bare Cu(111) versus amorphous SiO2 with 4.1 OH per nm², initial uptake of (cyclopentadienyl)tris(dimethylamido)hafnium after the inhibitor 2,2,6,6-tetramethyl-3,5-heptanedione (enol) (100 Pa; a full layer wherever it stays), precursor at 10 Pa
functional: transition-state theory on r²SCAN+rVV10 (no better than guessing on published processes)
remark: this method missed its lab check on sticking probabilities; first steps on ideal surfaces, not a film's selectivity; one patch of a glass that a learned potential made; the slab has a lower form; this approach missed its lab check on selectivity; uptake on Cu(111) is rough; uptake on SiO2 may be too low
log10 of the Cu(111)/SiO₂ uptake rate ratio at 150 °C: -7.6
log10 of the Cu(111)/SiO₂ uptake rate ratio at 250 °C: 7.9
log10 of the Cu(111)/SiO₂ uptake rate ratio at 350 °C: 7.2